Computed values

| Formula | Space group | Case | Theory | Remark | Result |
|---|---|---|---|---|---|
| β-silicon nitride | P6_3/m | iridium-on-silicon substitution, charge +1, defect conc. 1E20 cm-3, w/o free-carrier scattering | r2SCAN + T-matrix and Boltzmann transport | this method missed its lab check on dopants that give free carriers; this method makes the pure crystal's conductivity far too high | average phonon-defect scattering rate at 2 THz due to the mass difference only 7.5 ns⁻¹; average phonon-defect scattering rate at 3 THz due to the mass difference only 110 ns⁻¹; average phonon-defect scattering rate at 4 THz due to the mass difference only 430 ns⁻¹; average phonon-defect scattering rate at 6 THz due to the mass difference only 140 ns⁻¹; average phonon-defect scattering rate at 8 THz due to the mass difference only 83 ns⁻¹; average phonon-defect scattering rate at 12 THz due to the mass difference only 71 ns⁻¹ |
| In-Zn-O in the amorphous phase (In:Zn at. ratio 1:3) | - | Zn atom (bonded to 4 O; 3.74 Å from the defect) at interstitial H (charge +1; as a hydroxyl; nearest metals Zn at 2.3 Å, Zn at 2.5 Å, Zn at 2.5 Å, Zn at 2.5 Å and In at 2.6 Å) | LAK on r2SCAN geometries | such values missed their lab check; a learned potential made the glass | C_Q(⁶⁷Zn) 13.8 MHz |
| amorphous In-Ga oxide (In:Ga = 3:1) | - | Ga atom (bonded to 4 O; 3.77 Å from the defect) at an O vacancy holding one H (charge +1; as H on metal; the missing O was bonded to 4 In; nearest metals In at 2.0 Å, In at 2.2 Å, In at 2.4 Å, In at 2.6 Å and In at 3.3 Å) | r²SCAN | not checked against measurements; a learned potential made the glass; without the cell's charged background, about 0.2 eV higher per unit of positive charge; with the core hole its sign may differ | initial-state Ga 1s core-level binding energy shift relative to the Ga average in the defect-free film -0.09 eV; Ga 1s binding energy shift in the initial-state approximation, relative to the same atom without the defect 0.09 eV |
| Ge DB (back bonds: 2 Ge, 1 O) + Cl near the GeO2/Ge(001) interface | - | located in Ge, interface 1 at a distance of 0.8 Å | HSE06 | one site in one model; shallow levels aren't counted; a lower structure may be missing | Fermi-level-independent charge state within the band gap of Ge 0.00 e |
| a-SiO2 (free OH areal density 1.4 nm⁻²) | - | one impact of a neutral 25 eV Cl atom, target at 0 K, bombarded at normal incidence, line of incidence 0.34 Å from O (0.6 Å below the surface) and 1.46 Å from Si (1.2 Å below), depth zero at the highest host atom, negative on the vacuum side | r2SCAN molecular dynamics | one trajectory, not a mean; a learned potential made the glass | increase in potential energy at t = 37.7 fs 6.90 eV; increase in potential energy at t = 53.5 fs 9.75 eV; increase in potential energy at t = 95.8 fs 12.01 eV; increase in potential energy at t = 170 fs 12.10 eV; increase in potential energy at t = 207.2 fs 11.76 eV; increase in potential energy at t = 265.7 fs 9.61 eV |
| free-standing (110) slab of tetragonal (P42/nmc) ZrO2 with 2 cation layers | - | Miller indices based on a 3.6 × 3.6 × 5.2 Å unit cell, relaxed in-plane lattice constants, areas taken before relaxation, unpassivated | LDA on r2SCAN+rVV10 geometries | not checked against measurements | bulk energy of the parent phase with respect to monoclinic P21/c bulk 54.7 meV per cation |
| Zn replacing Si at a (011) twin boundary in NiSi (MnP-type) | - | 3.01 at/nm² of solute | LAK + Landauer transport | the same calculation in r2SCAN missed its lab check on pure metals' clean boundaries; the solute hardly binds there; the solute's site lies off the boundary plane; may not be converged | added area-specific resistance vs. the undoped boundary 1.04 fΩ m²; specific resistance 2.92 fΩ m²; average electron reflection coefficient 62.0 %; Landauer–Büttiker conductance per unit area 0.2123 ×10¹⁵ S/m² |
| BN (boron nitride) | P6_3/mmc | layered hexagonal phase, uniaxial tensile stress along [10-10], transverse stresses relaxed | HSE06 on r2SCAN+rVV10 geometries | on a coarse k-mesh that may miss the band edges | Eg at the r2SCAN+rVV10 peak stress 4.98 eV |
| Ti | P63/mmc | Ir on Ti's site | r²SCAN | - | local magnetic moment on Ir 0 μB; Ω_rel -6.3 Å³; closest Ir-Ti contact 2.75 Å |
| orthorhombic antimony triselenide | Pnma | molybdenum interstitial | HSE06 | a lower state may be missing; less sure for a partly filled d or f shell; this method missed its lab check | ε(2-/3+) − Ev 1.06 eV; Ec − ε(2-/3+) 0.38 eV |
| Ir(CH2CHCH2)3 adsorbed on Ir(211) with an H precoverage of 5.5 nm⁻² | - | lateral cell area: 1.82 nm² | optB88-vdW//rev-vdW-DF2 | the same calculation in rev-vdW-DF2 missed its lab check on clean surfaces | adsorption energy (negative values indicate binding) -3.36 eV; shift in adsorption energy vs. the clean surface (positive if weaker) 1.97 eV |
| 4H-silicon carbide | P6_3mc | defect pair of a beryllium-on-silicon substitution and a boron-on-carbon substitution, 4H polytype, charge -2, spin 1/2, on the hexagonal site of Si and the quasi-cubic site of C, about Cs symmetry, nucleus: Be with 3 C at 1.85 Å and 1 B at 2.12 Å, part of the defect, 2.12 Å from the atom with the most spin | PBEsol on HSE06 geometries | - | A_iso(⁹Be) -4.28 MHz; ⁹Be dipolar HFC constant A_dip (A∥ = A_iso + 2A_dip) -3.04 MHz; quadrupole interaction constant eQV_zz/h for ⁹Be 1.01 MHz; Voronoi atomic spin population ρ 0.154 electrons |
| zero-bias junction of FE Hf0.5Zr0.5O2(001) (Pca2_1) with Ta-terminated TaN(111) on both sides | - | 8 cation planes thick, ordered alloy, rock-salt TaN strained to fit the film, abrupt single-domain model, polarization counted from cubic fluorite, with 1 O removed for each outermost cation at its top interface, polarized toward the top interface, at the interface that the polarization points toward | r2SCAN+rVV10 | not checked against measurements; an electrode reconstructed; the film reconstructed here | number of contacts from film Zr to electrode Ta, normalized by interface area 17.7 per nm²; shortest distance from a film zirconium atom to an electrode tantalum atom 2.79 Å; average Zr–Ta contact length (Zr in the film, Ta in the electrode) 3.42 Å; number of contacts from film Hf to electrode Ta, normalized by interface area 15.1 per nm²; shortest distance from a film hafnium atom to an electrode tantalum atom 2.88 Å; average Hf–Ta contact length (Hf in the film, Ta in the electrode) 3.30 Å |
| Si dangling bond (backed by three O) with added O near the interface of SiO2 on Si(110) | - | 4.3 angstroms inside the SiO2 (amorphous) from interface 2 | HISS | one site in one model; the site was built around H, so may be tight; a lower structure may be missing; not checked against measurements | passivation energy relative to O2 molecules (negative if exothermic) with the Fermi level at Si midgap -2.55 eV; passivation energy using H2O, liberating H2, negative when exothermic, with EF at gap centre of Si 0.21 eV |
| amorphous Ga-Zn oxide (Ga:Zn = 5:1) | - | O atom (neighbours Ga at 1.85 Å (which has 4 O), Ga at 1.86 Å (5 O), Ga at 1.92 Å (5 O)), defect-free, quenched sample 5 | LAK ΔSCF on r2SCAN geometries | not checked against measurements; a learned potential made the glass | O 1s core-level shift (CLS) from the mean O binding energy in the pristine film -0.15 eV |
| amorphous GeSe2 | - | reaction Se-Se + CH3OH → Se-OCH3 + H-Se of one molecule with one Se-Se bond, at one 2.35 Å bond picked as typical, with the attacked Se bonded to 1 Se and 1 Ge, and the leaving Se to 1 Se and 1 Ge at an angle of 100° to the bond | PBE0-D3(BJ) on r2SCAN+rVV10 geometries | the same calculation in r2SCAN+rVV10 missed its lab check on reaction energies; a learned potential made the glass | E(product) − E(empty glass) − E(free molecule) 1.18 eV |
| Ga at the (11-21)[1-100] symmetric tilt grain boundary in hcp Ru | - | one solute atom per 0.84 nm² | RPBE | only its sign in r2SCAN was checked against measurements | free-surface minus interface segregation energy per solute atom (Rice-Wang, negative = embrittling), with the solute at its as-cleaved surface site -1.31 eV |
| C | Fd-3m | Be on C's site next to Ge on C's site, charge -1, spin 1/2, about C3v symmetry, nucleus: C with 4 C at 1.52 to 1.56 Å, 2.67 Å from the atom with the most spin, mean of 3 alike | HSE06 | - | A(¹³C) principal value (smallest in magnitude) 7.80 MHz; principal ¹³C hyperfine coupling constant of intermediate magnitude 7.92 MHz; ¹³C hyperfine tensor eigenvalue with the largest absolute value 13.2 MHz; core spin-polarisation contribution to the ¹³C Fermi contact term -1.53 MHz |
| gaseous La(OH)(OiPr)2 | - | name: hydroxodiisopropoxolanthanum | B2GP-PLYP-D3(BJ)//ωB97X-D3(BJ) | not checked against measurements | first vertical ionization energy 9.12 eV; adiabatic IP 8.22 eV; VEA 0.34 eV; adiabatic electron affinity (AEA) 0.43 eV; VDE (anion) 0.56 eV |
| molybdenum (100) (clean starting surface, added fluorine coverage 5.1 nm⁻²) | - | recoil ejection of MoF from the surface, MoF kicked as a unit along the outward surface normal, shared ligands included, bound by 9 Mo-Mo and 1 F-Mo bonds, Mo 1.48 Å below the topmost atom, 0.79 nm² supercell, T = 0 K, one 7.331 eV recoil trajectory | r2SCAN molecular dynamics | - | MoF height at 15.75 fs relative to its initial position 0.53 Å; MoF height at 32.95 fs relative to its initial position 1.04 Å; MoF height at 52.31 fs relative to its initial position 1.53 Å; MoF height at 75.2 fs relative to its initial position 2.02 Å; MoF height at 104.62 fs relative to its initial position 2.53 Å; MoF height at 140.58 fs relative to its initial position 3.02 Å |
| reactant complex (RC) of the protolysis Hf(NH2)I3(g) + NH3(g) → Hf(NH2)2I2(g) + HI(g) | - | in the singlet electronic state | PBE0-D3(BJ)//ωB97X-D3(BJ) | not checked against measurements | relative enthalpy ΔH at 298 K (isolated reactants taken as zero) -88.6 kJ mol⁻¹ |
| a-Ga2O3 | - | Ga atom (bonded to 5 O at 1.87 to 2.02 Å), defect-free quenched configuration #5 | HSE06 on r2SCAN geometries | such values missed their lab check; a learned potential made the glass | ⁷¹Ga C_Q 11.7 MHz |
| polar Pca2_1 Hf0.5Zr0.5O2(111) slab between the (0001) faces of two ruthenium electrodes shorted together | - | 6 cation planes thick, ordered alloy, hcp Ru strained to fit the film, abrupt single-domain model, polarization counted from cubic fluorite, with In in place of all the outermost cations and 1/2 O removed for each outermost cation at its top interface, polarized toward the top interface | LDA on r2SCAN+rVV10 geometries | the same calculation in HSE06 missed its lab check | EC − EF at the interface that the polarisation points away from 1.57 eV; Schottky barrier for electrons ΦBn (P toward the contact) 2.52 eV; hole Schottky barrier height with polarization pointing away from the interface 2.38 eV; Schottky barrier for holes ΦBp (P toward the contact) 1.42 eV |
| gas-phase dissociation TaF5(NCMe)⁻ → TaF4(NCMe)⁻ (rearranged) + F | - | NCMe: acetonitrile | ωB97M-V//ωB97X-D3(BJ) | not checked against measurements; the ion may have a lower form | dissociation energy (T = 0 K) 4.41 eV |
| YAl3N4 | Cm | Rh on Al's site, an ordered alloy, on the 2a site with 4 N neighbours at a mean 1.95 Å | r²SCAN | this charge state isn't settled | distance between Rh and its nearest neighbor N in the 0 charge state 1.98 Å; magnitude of the Rh displacement from its lattice site for defect charge 0 0.20 Å; distance between Rh and its nearest neighbor N in the -1 charge state 2.11 Å; magnitude of the Rh displacement from its lattice site for defect charge -1 0.11 Å; distance between Rh and its nearest neighbor N in the -2 charge state 2.12 Å; magnitude of the Rh displacement from its lattice site for defect charge -2 0.09 Å |
| (100)-(2×1) Si0.5Ge0.5 with one Cl on each dimer atom | - | etch step Cl(g) → Cl (on its neighbour Si), with none of the surface's bonds parted (the first reaction of Cl• near the Si-Si back bond of (*Ge)(*GeCl)(*Si)SiCl), A = 1.22 nm² per surface cell | HSE06-D3(BJ)//r2SCAN+rVV10 with a ωB97M-V cluster correction | not checked against measurements; one random arrangement of the alloy; without the halogen atom's spin-orbit coupling | E_ads before reaction (negative = bound) -0.20 eV |
| Zr single atom on defective free-standing 1H-MoSe2 monolayer with a four-atom vacancy (1 Mo + 3 neighbouring Se) cut from the upper side | - | adsorbed from above | r2SCAN+rVV10 | this method missed its lab check | vertical displacement from the sheet midplane, upward positive 0.33 Å |
| RhAl (rhodium aluminide) | Pm-3m | silicon diffusion by exchange with a vacancy, initial Si substitution on the Rh sublattice with an Rh vacancy, most stable pair places Si on an Al site, chemical-potential bounds set by the pure elements or zero vacancy formation energy, no other compounds considered | RPBE on r2SCAN geometries | the same calculation in r2SCAN missed its lab check; an upper bound; diffusion in real samples may be far faster | activation energy of diffusion with equilibrium vacancies, Rh-rich 4.11 eV; activation energy of diffusion with equilibrium vacancies, Al-rich 2.52 eV |
| amorphous In-Zn oxide (In:Zn = 1:5) | - | Zn atom (bonded to 4 O; 3.35 Å from the defect) (the lower in coupling of 2 such) at an O vacancy (charge 0; the missing O was bonded to 2 In and 2 Zn; nearest metals In at 1.7 Å, Zn at 1.9 Å, Zn at 2.1 Å, In at 2.9 Å and Zn at 3.2 Å) | LAK on r2SCAN geometries | such values missed their lab check; a learned potential made the glass; it may ionize in a larger cell | C_Q(⁶⁷Zn) 14.8 MHz |
| single C atom inserted into amorphous Ta50N32O18 | - | one cell, rate-limiting saddle of the minimum-barrier percolation path, N at 1.46 Å, Ta at 2.15, 2.17, 2.26, 2.27 and 2.60 Å, without ZPE correction | RPBE on rescaled r2SCAN geometries | not checked against measurements; a most stable site has a host atom moved to another place, and a lower one may have been missed; for H in metallic glasses such barriers are mostly above the measured ones; a learned potential made the glass | activation energy for diffusion Qd 3.70 eV |
| wurtzite-structure GaN containing 4.17 at.% calcium and 4.17 at.% tin relative to total cations | - | zero pressure, single Ga44Ca2Sn2N48 SQS realization, uniform (no nucleation or domain walls) switching through the layered hexagonal structure | HSE06 on r2SCAN+rVV10 geometries | not checked against measurements | energy barrier to polarisation reversal, ΔEb 445.1 meV per formula unit |
| amorphous In-Ga oxide (In:Ga = 1:5) | - | O atom (bonded to 3 Ga; 2.30 Å from the defect) at interstitial H (charge -1; as H on metal; nearest metals Ga at 1.7 Å, Ga at 1.8 Å, Ga at 2.7 Å, Ga at 3.2 Å and Ga at 3.2 Å) | LAK on r2SCAN geometries | such values missed their lab check; a learned potential made the glass; usually not the lowest form at this charge | ¹⁷O quadrupole coupling C_Q (eQV_zz/h) 5.35 MHz |